Computed values

Q: What does RPBE give for a complex of an interstitial H atom and Cl substituting for S (H<sub>i</sub>–Cl<sub>S</sub>) in molybdenite (MoS<sub>2</sub>) (space group P6<sub>3</sub>/mmc) (2H polytype, at the measured lattice, charge -1, Cs symmetry, local vibrational mode: the highest of 4, mainly a stretch of Mo-H)?
A: The vibrational wavenumber in the harmonic approximation using a cell with 72 sites and a single k point is 1297 cm^-1.

Q: What does GGA-PBEsol give for the band of the Mo-O stretch of O bonded to Mo and two Ti (mixed with the symmetric Mo-O stretch of O bonded to Mo and Ti; one mode per cell) at the reacting site after the step MoO2Cl* → MoO2* + Cl* (earlier: MoO2Cl2 dissociates at its bond to Cl) on bare anatase TiO<sub>2</sub>(101) surface (1.2 nm² supercell) (remark: such values missed their lab check in r2SCAN+rVV10; the product may have lower forms; less sure, as it couples to atoms that were held)?
A: The harmonic wavenumber is 701 cm^-1.